Calculated properties

Calculations on the reaction AlEt3 → C6H14Al* + H* (by C-H scission; AlEt3 = triethylaluminium) at a full inhibitor layer of aniline (bound by aniline → C6H6N* + ½ H2; 2.6 per nm²) on clean (110) facet of Mo (lateral cell area: 1.54 nm²) with r²SCAN+rVV10 yield a C–H distance of the forming or breaking bond in the activated complex of 1.94 Å, a H–Mo distance of the forming or breaking bond in the activated complex of 1.97 Å and a C–Mo distance of the forming or breaking bond in the activated complex of 3.88 Å. Calculations on a neutral Ar atom interacting with a neutral La atom in vacuum (lowest-energy state found, with respect to the isolated atoms) with scalar-relativistic PBE0 (remark: not checked against measurements) yield an interaction energy at a separation of 3.25 Å of 0.084 eV and an interaction energy at a separation of 3.5 Å of 0.051 eV. With r²SCAN+rVV10 with HSE06 band edges, we obtain for a Wᵢ center in zinc-blende gallium antimonide (remark: an unsure finite-size correction; a lower state may be missing; spin-orbit coupling matters here, and is left out; less sure for a partly filled d or f shell) a (0/+) level relative to the valence band maximum of 0.51 eV and a donor ionization energy (0/+) of 0.37 eV. With HSE06 on r²SCAN+rVV10 geometries, we obtain for planar-constrained hexagonal h-AlN with 27.1% of the cations replaced by Sc (lattice-matched in plane to wurtzite (0001), biaxially strained by +1%, one SQS supercell (Al₃₅Sc₁₃N₄₈)) (remark: not checked against measurements) an energy above the wurtzite film of 205.4 meV per formula unit. Calculations on tricarbonyl(trimethylenemethane)ruthenium adsorbed on a full inhibitor layer of butyl(dimethylamino)dimethylsilane (bound by SiMe2(nBu)(NMe2) + H* → SiC6H15* + C2H7N; 0.7 per nm²) on model SiOCH: methylated a-SiO₂, 2.8 Si-CH₃ nm⁻², 1.4 OH nm⁻² (lateral cell area: 1.45 nm²) with rev-vdW-DF2//r²SCAN+rVV10 (remark: not checked against measurements; one patch of a glass that a learned potential made; the slab may have a lower form) yield an adsorption energy of the intact molecule, negative when bound of -0.53 eV. With CCSD(T)//ωB97X-D3(BJ), we obtain for the gas-phase dissociative ionization e⁻ + ZnEt(nPr) → Zn(nPr)⁺ + C2H5 + 2 e⁻ (remark: not checked against measurements) a thermochemical onset at 0 K of 9.75 eV. With r²SCAN ΔSCF, we obtain for an O atom (neighbours Ga at 1.81 Å (which has 4 O), Zn at 2.05 Å (4 O), In at 2.14 Å (6 O)) in amorphous oxide with a metal composition of In:Ga:Zn = 4:2:3 (defect-free, melt-quenched sample 4) (remark: not checked against measurements; a learned potential made the glass) an O 1s core-level shift (CLS) from the mean O binding energy in the pristine film of -0.23 eV. With HISS, we obtain for a Si vacancy near the interface of SiO2 on Si(001) (model 3) (3.4 Å into the Si from interface 1) (remark: one site in one model; one charge is only metastable; includes a wider rearrangement of the stack; the same calculation in HSE06 missed its lab check) an ε(-1/-2) − E_VBM, Si of 1.64 eV.